Simulation summary

compound & symmetry & functional & result \\
\hline
Ba$_{6}$Sr$_{2}$RhAu & Fm-3m & r²SCAN & average net Bader charge per Ba atom 0.84 e; average net Bader charge per Sr atom -0.79 e; average net Bader charge per Rh atom -2.00 e; average net Bader charge per Au atom -1.46 e \\
YFe2Si2 & I4/mmm & r²SCAN & average Bader volume per Y atom 14.4 Å3; average Bader volume per Fe atom 13.4 Å3; average Bader volume per Si atom 18.4 Å3 \\
VPd$_{12}$Ag$_{3}$ & P4/mmm & r²SCAN & ΔH$_{f}$ -0.10 eV per atom \\
Y$_{2}$ZnGa$_{8}$ & P4/mmm & r²SCAN & plasma frequency ω$_{p}$ 5.69 eV; v$_{F}$,rms 8.20 ×10⁵ m/s; electrical resistivity times electron MFP 13.4 ×10⁻¹⁶ Ω m²; smallest principal plasma frequency 4.96 eV; ω$_{p}$,max 6.02 eV; best-axis ρλ 12.4 ×10⁻¹⁶ Ω m² \\
SrFe$_{2}$F$_{6}$ & C2/m & HSE & calculated minimum direct band gap 3.86 eV \\
Zr2TcTl & P4/mmm & r²SCAN & CIELAB lightness L* 80; CIE 1976 a* coordinate 0.00; b* 0.00; C* (CIELAB color) 1 \\
Ag$_{6}$In & R-3 & r²SCAN & plasma frequency ω$_{p}$ 7.80 eV; v$_{F}$,rms 12.2 ×10⁵ m/s; electrical resistivity times electron MFP 10.4 ×10⁻¹⁶ Ω m²; smallest principal plasma frequency 7.77 eV; ω$_{p}$,max 7.81 eV; best-axis ρλ 9.95 ×10⁻¹⁶ Ω m² \\
TlFeTc$_{2}$O$_{8}$ & P-1 & r2SCAN+U & saturation magnetisation μ_0M_s 0.17 T; spin polarisation at the Fermi level -100 % \\
Tl$_{3}$BSe$_{3}$ & P2$_{1}$/m & r2SCAN+rVV10 & Tl 6s orbital occupancy per atom 1.8; occupied Tl 6s band center relative to the valence band maximum -4.75 eV; Tl 6p orbital occupancy per atom 1.0; B 2p orbital occupancy per atom 2.3; Se 4p orbital occupancy per atom 4.4; occupied Se 4p band center relative to the valence band maximum -2.47 eV \\
C$_{2}$H$_{13}$B$_{11}$KNO & C2/m & HSE & calculated minimum direct band gap 6.08 eV; calculated electronic band gap E$_{g}$ with SOC included 6.08 eV \\
BaThN2 & P63/mmc & r²SCAN & ab-plane effective electron mass 0.53 m_e; electron mass parallel to the c-axis 0.36 m_e \\
RuBr$_{4}$ (ruthenium(IV) bromide) & P2/m & r2SCAN+rVV10 & average electron effective mass 6.80 m_e \\
Ba$_{5}$Ni$_{2}$ & C2/c & r²SCAN & Ba 5p orbital occupancy per atom 6.0; DOS-weighted average of E − E$_{F}$ over occupied Ba 5p states -14.29 eV; Ni 3d orbital occupancy per atom 9.2; DOS-weighted average of E − E$_{F}$ over occupied Ni 3d states -1.27 eV \\
Ag3ReBr2F6 & C2/m & r²SCAN & absolute value of eQV_zz/h at the bromine nucleus 120 MHz; highest pure quadrupole resonance frequency of bromine 63.9 MHz \\
BaCu$_{2}$Ga & Pmmn & r²SCAN & g(E$_{F}$) 0.48 per eV per atom \\
TaNb$_{10}$ & C2/m & r²SCAN & minimum Nb–Nb interatomic distance 2.85 Å; Ta–Nb nearest-neighbor distance 2.87 Å \\